We ran HSE06 on Br4 Cs1 Li2 Rb1 [Imm2, no. 44] (remark: doubtful: it includes the strain energy of another functional's geometry) and found that its energy relative to the composition-weighted average of RbLiBr2 and CsLiBr2 in their Immm forms is 2.712 meV/atom.